| compound | case | theory | remark | result |
|---|---|---|---|---|
| isolated slab with 6 metal-atom layers built from bulk ferroelectric Pca21 ZrO2 in the (100) orientation | polar axis c, 1×2 cell, bare, doped with 2 Gd for Zr and 1 O vacancy per 51 Å² cell, dopants in the outermost cation layer | r²SCAN+rVV10 | not checked against measurements; the doped film is only metastable | mean change on doping in the bond vectors of cation layer 1, counted from the face near the dopants 0.85 Å; mean change on doping in the bond vectors of cation layer 2, counted from the face near the dopants 0.27 Å; mean change on doping in the bond vectors of cation layer 3, counted from the face near the dopants 0.10 Å; mean change on doping in the bond vectors of cation layer 4, counted from the face near the dopants 0.05 Å; mean change on doping in the bond vectors of cation layer 5, counted from the face near the dopants 0.03 Å; mean change on doping in the bond vectors of cation layer 6, counted from the face near the dopants 0.02 Å |
| a free-standing (100) film of 6 cation layers cut from polar orthorhombic (Pca21) Hf0.5Zr0.5O2 | polar axis c, Hf and Zr in alternate planes, 1×2 cell, bare, doped with 1 Be for Hf and 1 O vacancy per 51 Å² cell, dopants in the second cation layer at the face with the lower vacuum level before doping | r²SCAN+rVV10 | not checked against measurements; the doped film is only metastable | average change in bond vectors upon doping, cation layer 1 counted from the side whose vacuum level is higher before doping 0.01 Å; average change in bond vectors upon doping, cation layer 2 counted from the side whose vacuum level is higher before doping 0.01 Å; average change in bond vectors upon doping, cation layer 3 counted from the side whose vacuum level is higher before doping 0.03 Å; average change in bond vectors upon doping, cation layer 4 counted from the side whose vacuum level is higher before doping 0.09 Å; average change in bond vectors upon doping, cation layer 5 counted from the side whose vacuum level is higher before doping 0.60 Å; average change in bond vectors upon doping, cation layer 6 counted from the side whose vacuum level is higher before doping 0.68 Å |